DFT results

the process Si(OH)₃(OSiF(OH)₂) + HF → SiF(OH)₃ + SiF(OH)₃ under aqueous conditions (undissociated molecules at 1 mol/L in pure water, no explicit solvent) was studied in ωB97M-V/SMD//B3LYP-D4 (remark: checked against only a few measurements; the continuum hydrates HF too weakly), where its Gibbs free energy change for the reaction at 25 °C equals -32.3 kJ mol⁻¹ and its electronic reaction energy equals -20.5 kJ mol⁻¹. Within ωB97M-V/SMD//B3LYP-D4, the reaction NH₂OH + GeH(GeH₃)₃ → GeH(GeH₃)₂(ONH₂) + GeH₄ in aqueous solution (undissociated molecules at 1 mol/L in pure water, no explicit solvent) (remark: checked against only a few measurements) is found to have a Gibbs free energy change for the reaction at 25 °C of 17.8 kJ mol⁻¹ and an electronic reaction energy of 29.8 kJ mol⁻¹. the reaction H₂O₂ + GeF(OH)(GeH₃)₂ → H₂O + GeF(OH)(GeH₃)(OGeH₃) in aqueous solution (undissociated molecules at 1 mol/L in pure water, no explicit solvent) was studied in ωB97M-V/C-PCM//B3LYP-D4 (remark: checked against only a few measurements), where its Gibbs free energy change for the reaction at 25 °C equals -371.4 kJ mol⁻¹. the aqueous reaction HCl + Ge(OH)(OGeOH) → GeCl(OH) + Ge(OH)2 (undissociated molecules at 1 mol/L in pure water, no explicit solvent) was studied in r2SCAN-D4/SMD//B3LYP-D4 (remark: checked against only a few measurements), where its Gibbs free energy change for the reaction at 25 °C equals -45.7 kJ mol⁻¹.